First-principles data

[rev-vdW-DF2] WReTe4 (Pmmn, No. 59): computed E_gap = 0.00 eV